Computed values

| formula | space group | system | experiment | functional | remark | vacuum work function [eV] |
|---|---|---|---|---|---|---|
| rhombohedral NbSTe | R3m, #160 | sheet, 3L | - | vdW-DF-C09 | doubtful | 5.10 |
| TiNbSi2 | Immm | (100) surface, 3.6 Å film | - | PW91 | - | 3.31 |
| hcp Ni | P63/mmc | (0001) surface, 4.0 Å film | Ni (phase not stated): work function 5.15 eV (thermionic) | DFT-r2SCAN | doubtful: the cells may be in different spin or electronic states, so their differences needn't come from the stated change | 5.03 |
| AgSc | - | (110) film, ca. 12 Å thick, outermost scandium exchanged for cadmium | - | DFT-PBE | - | 3.98 |
| LaTe3 | - | neutral La vacancy in a sheet, 32-atom cell | - | DFT-PBEsol | - | 5.38 |
| β-LiPb(110) surface | - | 22.7 Å thick film | - | DFT-PBE | - | 3.60 |
| orthorhombic Mo₂W(100) surface | Fmmm, #69 | 4.7 Å thick film | - | DFT-r2SCAN | - | 4.01 |
| InTe (indium monotelluride) | - | Zn at the In position in a sheet, on 1 of 18 sublattice sites | - | DFT (LDA) | doubtful | 5.20 |